Computed values

[r2SCANh] AgRhS2 in #11: magnetization M = 0.0 μ_B/atom
[r2SCAN+U] Tl2Mn3F8 in #12: G = 10 GPa, modulus of elasticity = 27 GPa
[HSE06 hybrid DFT] VO in Pmmn: B (HSE06) = 181 GPa, HSE06 shear modulus G = 104 GPa, HSE06 Young's modulus = 262 GPa
[RPBE] Hf2ZrC2 in C2/m: DFT (RPBE) adsorption energy for N* = -3.26 eV
[r2SCAN meta-GGA] Sr2NiNbO6 in #87: E_form = -2.7 eV/atom
[the study of a defect (r2SCAN, against HSE06's band edges)] SiO2 in #72, magnesium-on-silicon substitution: defect formation energy at mid-gap under the most favorable growth conditions = 3.33 eV
[HSE06 hybrid DFT] LuSeBr in #59: calculated minimum direct energy gap = 3.10 eV
[r2SCAN meta-GGA] Ti3ZnN in #221: E_form = -1.0 eV/atom
[DFT (PBEsol)] La3MgBi5 in P63/mcm, (30-34) surface: specific surface energy = 0.7 J/m2
[DFT (PBEsol)] Ta3GaC in Cmcm: G = 108 GPa, modulus of elasticity = 281 GPa
[r2SCAN+rVV10] hexagonal YGaO3 in #185: calculated band gap = 3.6 eV
[r2SCAN+rVV10] Mn5Ge in Cmmm: calculated band gap = 0.0 eV
[r2SCAN meta-GGA] G-phase Nb6Co16Ge7: E_form = -0.2 eV/atom
[r2SCAN+rVV10] Mg2RhCu3 in R-3m, (20-25) surface: specific surface energy = 1.7 J/m2
[r2SCAN meta-GGA] zinc-blende GeSi in F-43m, interstitial Cu (remark: may include the filling of a band): E_bind (single Cu interstitial) = -1.92 eV
[r2SCAN meta-GGA] Fe6PbSi in #123: maximum on-site magnetic moment = 2.79 μB, saturation magnetisation μ_0M_s = 1.74 T, magnitude of the spin polarization at the Fermi level = 31 %, lowest energy among non-FM spin configurations, referenced to FM = 120 meV per magnetic atom